Computed values

A neutral gold-on-zinc antisite (site 1 of 3) in barium gold zinc germanide Ba2Au3Zn4Ge (P-4m2) (vs. pure elements, 30 atoms/cell) was studied in GGA-PBEsol, where its defect formation enthalpy ΔHf equals -0.1 eV.

A neutral missing zirconium atom in strontium zirconium titanium oxide Sr2ZrTiO6 (C2/m) (vs. pure elements, 40 atoms/cell) was studied in SevenNet-l3i5 (machine-learned potential), where its defect formation enthalpy ΔHf equals 14.7 eV.

Within PET-MAD-S 1.6 (machine-learned potential), a neutral gallium-on-magnesium antisite (next to 8 Au, 2 Ga and 4 Mg) in Mg5Au6Ga intermetallic (C2/m) (vs. pure elements, 24 atoms/cell) is found to have a defect formation enthalpy ΔHf of 1.1 eV.

A neutral aluminum-on-gallium antisite (next to 4 As) in Al3As4Ga2P (Imm2) (vs. pure elements, 30 atoms/cell) was studied in r²SCAN, where its defect formation enthalpy ΔHf equals -0.4 eV.

A neutral missing boron atom in BCaCuN (P4/nmm) (vs. pure elements, 32 atoms/cell) was studied in r²SCAN, where its defect formation enthalpy ΔHf equals 2.6 eV.

Within r²SCAN, neutral oxygen at an interstitial site in BaSr3Pd intermetallic (Pm-3m) (vs. pure elements, 35 atoms/cell) is found to have a defect formation enthalpy ΔHf of -5.1 eV.

A neutral missing scandium atom in ScFe4Ga intermetallic (F-43m) (vs. pure elements, 24 atoms/cell) was studied in r²SCAN, where its defect formation enthalpy ΔHf equals 3.3 eV.

Within r²SCAN, a neutral missing oxygen atom (next to 1 P) in SrBPO5 (strontium borophosphate) (P3_121) (vs. pure elements, 24 atoms/cell) is found to have a defect formation enthalpy ΔHf of 4.6 eV.